First-principles data

## Al4RuY5 [#123]
r2SCAN+D3(BJ) results
cell volume per atom: 22.2 Å³/atom

## TiV3C4 [#65]
GGA-PBEsol results
lowest q = 0 optical phonon frequency ν_opt (minus sign if imaginary): 148.5 cm^-1
electron-phonon interaction constant lambda: 0.739
300 K electron mean free path: 2.955 nm